Calculated properties

Crystal	Case	Functional	Remark	Result
the reaction Sc(acac)3* → Sc(acac)2* + acac* on Al/Sc-terminated Al3Sc(111) precovered with 1.5 acac per nm²	2.03 nm² cell, acac: acetylacetonate	harmonic transition-state theory on rev-vdW-DF2	this method missed its lab check on clean surfaces' barriers; the saddle has no imaginary mode on a rigid slab; DFT didn't follow the whole path; may be too fast, as any rise to the separated fragments isn't counted	log10 k$_{f}$(200 °C) in s⁻¹ 2.5; log10 k$_{f}$(300 °C) in s⁻¹ 4.4; log10 k$_{f}$(400 °C) in s⁻¹ 5.6; decadic logarithm of the reactive sticking coefficient at 300 °C in the absence of blocking by the layer 0.0
surface reaction SiCl$_{3}$OH_ads → SiCl$_{2}$OH_ads + Cl_ads on tetragonal MoSi$_{2}$(110) terminated by both Mo and Si atoms	-	harmonic transition-state theory on RPBE//rev-vdW-DF2	-	log10 k$_{f}$(200 °C) in s⁻¹ 12.3; log10 k$_{f}$(300 °C) in s⁻¹ 12.3; log10 k$_{f}$(400 °C) in s⁻¹ 12.3; log10(k$_{rev}$/s⁻¹) at 300 °C, per site at unit coverages 7.9; log10 of the reactive sticking probability at 300 °C -2.5
the reaction HI* → H* + I* on Rh(111) precovered with 1.9 (EtCp) per nm²	1.57 nm² cell	harmonic transition-state theory on r2SCAN+rVV10//rev-vdW-DF2	the same calculation in rev-vdW-DF2 missed its lab check on clean surfaces' barriers; the saddle is mainly another motion than the bond's breaking; the slab's lower magnetic state isn't used	log10 k$_{f}$(200 °C) in s⁻¹ 12.0; log10 k$_{f}$(300 °C) in s⁻¹ 12.1; log10 k$_{f}$(400 °C) in s⁻¹ 12.2; log10(k$_{rev}$/s⁻¹) at 300 °C, per site at unit coverages -7.4
bond scission in CH$_{2}$CH* yielding CH$_{2}$C* + H* on Si-terminated HfSi(210) (axes chosen so that b < c < a)	-	harmonic transition-state theory on optB88-vdW//rev-vdW-DF2	the same calculation in rev-vdW-DF2 missed its lab check on barriers	log10 k$_{f}$(200 °C) in s⁻¹ 5.2; log10 k$_{f}$(300 °C) in s⁻¹ 6.6; log10 k$_{f}$(400 °C) in s⁻¹ 7.6; log10(k$_{rev}$/s⁻¹) at 300 °C, per site at unit coverages 7.5